First-principles data

Task: estimate the HSE result for interstitial O near the interface of SiO2 on the polar faces of GaN (3.0 Å into the GaN from interface 1, the Ga face, (0001), of GaN against SiO2, bonded to 4 Ga at charge +2, bonded to 3 Ga + 1 N at charge 0) (remark: one site in one model; shallow levels aren't counted; includes a wider rearrangement of the stack; the defect moves or rebonds away from this site).
Answer: lowest-energy charge state with the Fermi level at the GaN valence band edge 2 e and stable charge q at the GaN conduction-band edge Fermi level position 0.00 e

Task: estimate the r²SCAN result for V_N defect in the interface region of Al$_{2}$SiO$_{5}$ on GaN(0001) (Al$_{2}$SiO$_{5}$/GaN interface 1, gallium-polar (0001) orientation of the GaN, 1.5 Å into the GaN) (remark: one site in one model; shallow levels aren't counted; the defect moves or rebonds away from this site; includes a wider rearrangement of the stack).
Answer: lowest-energy charge state with the Fermi level at the GaN valence band edge 3 e and stable charge q at the GaN conduction-band edge Fermi level position 1 e

Q: What does HSE give for F on N's site near the interface of Si3N4 on the polar faces of GaN (1.2 Å into the GaN from interface 1, the Ga face, (0001), of GaN against Si3N4) (remark: one site in one model; shallow levels aren't counted)?
A: The lowest-energy charge state with the Fermi level at the GaN valence band edge is 2 e and the stable charge q at the GaN conduction-band edge Fermi level position is 0.00 e.

Q: What does r²SCAN give for a near-interface O_i at the GaN(0001)/Al$_{2}$O$_{3}$ interface (depth 5.1 Å in a-Al$_{2}$O$_{3}$ from interface 2 (N-face GaN (000$\bar{1}$) against Al$_{2}$O$_{3}$), coordinated by 2 Al and 1 O at q = 0, by 3 Al at q = -2) (remark: one site in one model; shallow levels aren't counted)?
A: The lowest-energy charge state with the Fermi level at the GaN valence band edge is 0.00 e and the stable charge q at the GaN conduction-band edge Fermi level position is -2 e.

Q: What does HISS give for a Ga vacancy with added 3 H near the interface of pseudomorphic Al0.25Ga0.75N on GaN(0001) (4.2 Å into the Al0.25Ga0.75N from interface 1, the Ga face, (0001), of GaN against Al0.25Ga0.75N) (remark: one site in one model; shallow levels aren't counted)?
A: The lowest-energy charge state with the Fermi level at the GaN valence band edge is 1 e and the stable charge q at the GaN conduction-band edge Fermi level position is 0.00 e.

Q: What does HSE give for interstitial H near the interface of HfO2 on GaN(0001) (5.1 Å into the GaN from interface 2, the N face, (000-1), of GaN against HfO2, bonded to 1 N at charge +1, bonded to 3 Ga at charge -1) (remark: one site in one model; shallow levels aren't counted)?
A: The lowest-energy charge state with the Fermi level at the GaN valence band edge is 1 e and the stable charge q at the GaN conduction-band edge Fermi level position is -1 e.